First-principles data

[HSE] interstitial H in amorphous In-Ga-Zn-O with an In:Ga:Zn atomic ratio of 3:1:1, mean over sites, EF = E_CBM, vs. ½H2 (remark: a learned potential made the glass; not checked against measurements; some of its traps are shallow in r2SCAN, and may ionise in a larger cell): ΔEf (charge -1) = 0.91 eV
[r2SCAN+rVV10//rev-vdW-DF2] SiN surface species on a Mo3Si(110) slab with silicon termination (remark: the same calculation in rev-vdW-DF2 missed its lab check): formation energy referenced to gas-phase NH3, SiH4 and H2 = -0.30 eV